Computed values

compound, symmetry, case, theory, remark, ⁶⁹Ga isotropic hyperfine coupling [MHz], anisotropic part (A∥ − a_iso)/2 of the ⁶⁹Ga hyperfine interaction [MHz]
monoclinic Ga₂O₃, -, "Be–S complex (Be_Ga–S_O), charge 0, spin 1/2, on the Ga site with 4 O at a mean 1.84 Å and the O site with 3 Ga at a mean 1.91 Å, about Cs symmetry, nucleus: Ga with 5 O at 1.93 to 2.11 Å and 1 S at 2.32 Å, 2.32 Å from the atom with the most spin, mean of 2 alike", HSE06 hybrid DFT, this charge is never the stable one; the isotropic part lacks core polarization, -50.9, -0.82
InGaZnO4, P2/m, "Ga on Zn's site next to Li on Zn's site, Ga and Zn ordered in rows, charge +1, spin 1/2, about C1 symmetry, nucleus: Ga with 5 O at 1.87 to 2.15 Å, part of the defect, 4.14 Å from the atom with the most spin", DD-PBE0 on HSE06 geometries, the isotropic part lacks core polarization, -2.58, 0.23
zinc-blende GaP, -, "Pd-on-Ga substitution (Pd_Ga), charge 0, spin 3/2, about Td symmetry, nucleus: Ga with 4 P at 2.36 Å, 5.45 Å from the atom with the most spin, mean of 6 alike", DD-PBE0 on HSE06 geometries, the ground state is unsure; the isotropic part lacks core polarization, 0.38, 0.09
hexagonal GaN, -, "Cd–Mg complex (Cd_Ga–Mg_Ga), charge 0, spin 1, about Cs symmetry, nucleus: Ga with 4 N at 1.92 to 1.95 Å, 3.82 Å from the atom with the most spin, mean of 2 alike", PBEsol on HSE06 geometries, the isotropic part lacks core polarization, -12.6, 1.02
zinc-blende GaAs, F-43m, "Pd on Ga's site, charge 0, spin 3/2, about Td symmetry, nucleus: Ga with 4 As at 2.45 Å, 8.01 Å from the atom with the most spin, mean of 12 alike", r2SCAN on HSE06 geometries, the ground state is unsure; the isotropic part lacks core polarization; in a test radical the isotropic part was over 25% off the all-electron value, 5.67, 0.70
MgO, Fm3̄m, "Ga–N complex (Ga_Mg–N_O), charge -1, spin 1/2, about C4v symmetry, nucleus: Ga with 1 N at 1.90 Å and 4 O at 2.22 Å, part of the defect and with the most spin", DD-PBE0 on HSE06 geometries, this charge is never the stable one; the isotropic part lacks core polarization, 6527, 52.0